Q: What does DFT-HSE06 give for HgNa4P2 (space group R-3m, No. 166)?
A: The enthalpy of formation is -0.4 eV per atom.